DFT results

We ran HSE06 on r2SCAN geometries on an O atom (bonded to 1 In and 2 Ga; 3.83 Å from the defect) at interstitial H (charge +1; as a hydroxyl; nearest metals Ga at 2.4 Å, Ga at 2.5 Å, In at 3.0 Å, Ga at 3.2 Å and Ga at 3.3 Å) in amorphous In-Ga-O with In:Ga = 1:2 (remark: such values missed their lab check; a learned potential made the glass; includes a lasting rearrangement of the glass) and found that its C_Q (e²qQ/h) of ¹⁷O is 5.40 MHz. When a vacuum-separated Hf0.5Zr0.5O2 (101) slab containing 6 cation planes and constructed from the tetragonal structure (space group P42/nmc) (indexed on a 3.6 × 3.6 × 5.2 Å cell, Hf and Zr in alternate planes, with 2 H2O taken up on each face, doped with 2 Gd for Hf and 1 O vacancy per 45 Å² cell, dopants in the outermost cation layer at the face with the higher vacuum level before doping) is calculated with r2SCAN on r2SCAN+rVV10 geometries (remark: not checked against measurements), the solution energy relative to bixbyite Gd2O3 and monoclinic HfO2 is -0.710 eV per Gd. We ran transition-state theory on HSE06-D3(BJ)//r2SCAN+rVV10 on the reaction O-GaEt2* + N2O → O-GaEt(OEt)* + N2 (oxidant's insertion; following O-H* + GaEt3 → O-GaEt2* + C2H6; the grafted Ga is bonded to one O and one OH of the surface) on hydroxylated β-Ga2O3(010), with 5.8 terminal OH and 5.8 bridging OH per nm² (1.37 nm² cell) (remark: not checked against measurements) and found that its log10 r (r in s⁻¹ per free site), from the gas phase at 1 Torr and 100 °C is -24.2, its log10 r (r in s⁻¹ per free site), from the gas phase at 1 Torr and 200 °C is -18.4, its log10 r (r in s⁻¹ per free site), from the gas phase at 1 Torr and 300 °C is -14.6, its log10 r (r in s⁻¹ per free site), from the gas phase at 1 Torr and 400 °C is -11.9, its log₁₀ of the first-order rate constant for reaction from the adsorbed state, in s⁻¹, at 100 °C is -18.0 and its log₁₀ of the first-order rate constant for reaction from the adsorbed state, in s⁻¹, at 200 °C is -11.5. When the reaction CH2CH(O)CCH* + O* → CHCCH(CH)O* + OH* on the Ir(100) surface is calculated with harmonic transition-state theory on optB88-vdW//rev-vdW-DF2 (remark: the same calculation in rev-vdW-DF2 missed its lab check on barriers), the common logarithm of the rate constant of the forward reaction in s⁻¹ per site, at 200 °C and unit coverages is 2.8, the common logarithm of the rate constant of the forward reaction in s⁻¹ per site, at 300 °C and unit coverages is 4.6, the common logarithm of the rate constant of the forward reaction in s⁻¹ per site, at 400 °C and unit coverages is 5.9 and the log10(k_rev/s⁻¹) at 300 °C, per site at unit coverages is 3.0.